First-principles data

According to r2SCAN+rVV10 shifted to the HSE06 gap, Cs2BaPb2Se4 [C2/m, no. 12] has a calculated onset above band gap of 0.32 eV, an onset of direct absorption at 10 per μm of 2.76 eV, a direct absorption at 589 nm of 1.7 per μm and an efficiency of an ideal solar cell 0.5 μm thick by direct absorption of 21.7 %. According to r2SCAN+U shifted to the HSE06 gap, Pb2NiPuO8 [Cmmm, no. 65] has a calculated onset above band gap of 0.60 eV, an onset of direct absorption at 10 per μm of 3.63 eV, a direct absorption at 589 nm of 0.00 per μm and an efficiency of an ideal solar cell 0.5 μm thick by direct absorption of 4.1 %. At the r2SCAN+rVV10 shifted to the HSE06 gap level, SrPrCuSe3 [Pnma, no. 62] (remark: 4f levels left out) shows a calculated onset above band gap of 0.47 eV, an onset of direct absorption at 10 per μm of 3.33 eV, a direct absorption at 589 nm of 0.22 per μm and an efficiency of an ideal solar cell 0.5 μm thick by direct absorption of 13.9 %. At the r2SCAN shifted to the HSE06 gap+SOC level, YHAt2 [P63/mmc, no. 194] shows a calculated onset above band gap of 0.38 eV, an onset of direct absorption at 10 per μm of 3.01 eV, a direct absorption at 589 nm of 0.00 per μm and an efficiency of an ideal solar cell 0.5 μm thick by direct absorption of 6.2 %. According to r2SCAN shifted to the HSE06 gap, Ba8Bi4O17 [Cm, no. 8] has a calculated onset above band gap of 0.01 eV, an onset of direct absorption at 10 per μm of 2.40 eV, a direct absorption at 589 nm of 6.5 per μm and an efficiency of an ideal solar cell 0.5 μm thick by direct absorption of 22.8 %. According to r2SCAN+rVV10 shifted to the HSE06 gap, RbAsPo2 [R-3m] has a calculated onset above band gap of 0.22 eV, an onset of direct absorption at 10 per μm of 1.07 eV, a direct absorption at 589 nm of 62 per μm and an efficiency of an ideal solar cell 0.5 μm thick by direct absorption of 8.3 %. According to r2SCAN+U shifted to the HSE06 gap, Rb4Fe3F12 [C2/m, no. 12] has a calculated onset above band gap of 2.26 eV, an onset of direct absorption at 10 per μm of 5.57 eV, a direct absorption at 589 nm of 0.00 per μm and an efficiency of an ideal solar cell 0.5 μm thick by direct absorption of 0.0 %. At the r2SCAN shifted to the HSE06 gap level, CaCuPu2O8 [Cmmm, no. 65] shows a calculated onset above band gap of 0.01 eV, an onset of direct absorption at 10 per μm of 2.53 eV, a direct absorption at 589 nm of 0.00 per μm and an efficiency of an ideal solar cell 0.5 μm thick by direct absorption of 17.5 %.